{"compound": "titanium vanadium silicide Ti2V3Si4", "space_group": "P2_1/c", "method": "WC", "mean density of states in a window of roughly ±0.4 eV centred on EF [states/eV per atom]": 0.546}
{"compound": "θ-aluminium oxide", "system": "Nb substitutional on Al (6-fold site), 1 in every 12 substituted", "method": "GAM", "total spin moment per cell [μ_B]": 2}
{"compound": "LaCu2P2", "space_group": "P-3m1", "method": "DFT (PBEsol)", "elastic constant C33 [GPa]": 196.6, "elastic constant C44 [GPa]": 26.24, "ν (Hill average)": 0.340, "longitudinal wave velocity of the polycrystalline aggregate [km s⁻¹]": 5.093, "polycrystalline shear wave velocity [km s⁻¹]": 2.509, "Debye temperature from elastic constants [K]": 321.3}
{"compound": "KRhTe2", "space_group": "R3m", "system": "Pt substituting for Rh, 1 in 7", "method": "rVV10", "remark": "doubtful: it includes the strain energy of another functional's geometry", "ΔE_sub [eV]": 0.5}